DFT results

compound & case & method & remark & (+1/-1) transition level below the conduction band [eV] \\
\hline
nitrogen-on-oxygen substitutional defect in InGaZnO$_{4}$ (amorphous, low density, 5.53 g/cm³) & O site, original bond lengths Zn–O 2.07 Å, In–O 2.09 Å, In–O 2.15 Å, Zn–O 2.17 Å & DFT (r2SCAN) & a learned potential made the glass; not checked against measurements, and a related check on crystals missed; the RPA puts such levels lower in energy; one site in one model & 0.65 \\